* BaZnS2 (No. 62), start: r²SCAN, carriers: electrons: G₀W₀@r²SCAN electron effective mass m* from single-shot GW along the axis of smallest mass 0.32 m0, largest principal electron effective mass (G₀W₀) 1.06 m0, n-type DOS effective mass m_d* at the G₀W₀ level 0.54 m0, assured conduction-band density of states effective mass in the G0W0 approximation 0.54 m0, electron Fermi-surface complexity factor from one-shot GW 1.1, assured N_v*K* for electrons from one-shot GW 1.1